Calculated properties

silicon nitride wet-etch step in which H2O cleaves the Si-N bond of the model cluster SiF3-N(SiH3)2 in aqueous solution, associative mechanism, in pure water, 2 extra water molecules treated explicitly
functional: ωB97M-V/C-PCM//B3LYP-D4
remark: this method missed its lab check; ωB97M-V's Si-N barriers are far below those from measured etch rates
Gibbs free energy barrier at 25 °C (largest rise from the reactants or any preceding minimum): 46.0 kJ/mol
common logarithm of the transition-state theory (TST) rate per bond per second in pure water at 25 °C: 4.7

silicon cluster Si(SiH3)F2-H: Si-H cleavage by aqueous HF with H3O⁺, 3 extra explicit H2O, [preassociated etchant] = 1 M, associative mechanism
functional: DLPNO-CCSD(T)/CBS//B3LYP-D4 plus ωB97M-V/SMD solvation
remark: this method missed its lab check
Gibbs free energy barrier at 25 °C (largest rise from the reactants or any preceding minimum): 73.6 kJ/mol
decadic logarithm of the Eyring–Polanyi rate per bond in s⁻¹ at 25 °C with the pre-formed etchant complex at 1 mol dm⁻³: -0.1

aqueous-phase scission of the titanium–oxygen bond in Ti(OH)3-OTi(OH)3 (a molecular model for TiO2) by H3PO4, no additional explicit waters, 1 M etchant, path with the incoming group binding the metal first
functional: LC-ωPBE-D3(BJ)/SMD//B3LYP-D4
remark: this method missed its lab check; the metal has fewer neighbors than in many solids, so may react far more easily than its film; the metal may hold too few waters; ωB97M-V's barriers on metals are below measured ones; forms with a further bridge, which can be much lower, were left out
Gibbs free energy barrier at 25 °C (largest rise from the reactants or any preceding minimum): 51.3 kJ/mol
log10(k_Eyring/s⁻¹) per bond at 25 °C with 1 mol/L etchant: 3.8

aqueous cleavage of the Sn-O bond of Sn(OH)3-OIn(OH)2(H2O) (a cluster model of an oxide of In, Ga, Zn or Sn, such as IGZO or ITO) by F⁻, 3 added explicit waters, c(etchant) = 1 mol/L, via initial addition of the new group to the metal
functional: LC-ωPBE-D3(BJ)/SMD//B3LYP-D4
remark: this method missed its lab check; the metal has fewer neighbors than in many solids, so may react far more easily than its film; the metal may hold too few waters; ωB97M-V's barriers on metals are below measured ones; forms with a further bridge, which can be much lower, were left out
Gibbs free energy barrier at 25 °C (largest rise from the reactants or any preceding minimum): 53.6 kJ/mol
log10(k_Eyring/s⁻¹) per bond at 25 °C with 1 mol/L etchant: 3.4

Si-Cl bond cleavage in Si(SiH3)3-Cl (cluster model of halogen-etched Si) by aqueous HF2⁻, with 4 extra explicit water molecules and 1 M etchant, via an associative route
functional: LC-ωPBE-D3(BJ)/SMD//B3LYP-D4
remark: this method missed its lab check; rough, as its top isn't a saddle
Gibbs free energy barrier at 25 °C (largest rise from the reactants or any preceding minimum): 29.4 kJ/mol
log10(k_Eyring/s⁻¹) per bond at 25 °C with 1 mol/L etchant: 7.6

the aqueous cleavage of the Si-N bond of Si(CH3)(OH)2-NHSiH3 (a cluster model of SiCN) by two HF, 3 further explicit waters, etchant at 1 mol/L, its parts already together, associative path
functional: r²SCAN-D4/SMD//B3LYP-D4
remark: this method missed its lab check; ωB97M-V's Si-N barriers are far below those from measured etch rates
Gibbs free energy barrier at 25 °C (largest rise from the reactants or any preceding minimum): 37.6 kJ/mol
decadic logarithm of the Eyring–Polanyi rate per bond in s⁻¹ at 25 °C with the pre-formed etchant complex at 1 mol dm⁻³: 6.2

Hf–O bond cleavage of the Hf(OH)3–OTi(OH)3 cluster (a doped/mixed HfO2 model) by HF2⁻ in water, 3 additional explicit water molecules, 1 M etchant, alternative to the lowest pathway found, incoming group binds to the metal first
functional: ωB97M-V/SMD//B3LYP-D4
remark: this method missed its lab check; the metal has fewer neighbors than in many solids, so may react far more easily than its film; the metal may hold too few waters; ωB97M-V's barriers on metals are below measured ones; forms with a further bridge, which can be much lower, were left out
Gibbs free energy barrier at 25 °C (largest rise from the reactants or any preceding minimum): 70.7 kJ/mol

the aqueous oxidation of the Si-Ge bond of SiH3-GeH3 (a cluster model of SiGe) by H2O2 with NH3, 3 further explicit waters, etchant at 1 mol/L, its parts already together, multistep oxidation
functional: r²SCAN-D4/SMD//B3LYP-D4
remark: this method missed its lab check; ωB97M-V's barriers for Ge and SiGe are far above those from measured etch rates
Gibbs free energy barrier at 25 °C (largest rise from the reactants or any preceding minimum): 52.3 kJ/mol
decadic logarithm of the Eyring–Polanyi rate per bond in s⁻¹ at 25 °C with the pre-formed etchant complex at 1 mol dm⁻³: 3.6